First-principles data

We ran PBEsol+DMFT on neutral v_W (site 1 of 2) in W2MoVTe8 (space group P3m1) (36 atoms/cell) and found that its max. long-lived d moment (PM state) is 0.796 Bohr magnetons and its maximum equal-time d-shell moment is 2.033 Bohr magnetons.
We ran r²SCAN on a thin (001)-oriented layer of VRh (film thickness ~13 Å, plane indexed on the ordered lattice, Ir replacing the outermost Rh atoms) and found that its electron work function is 5.0 eV.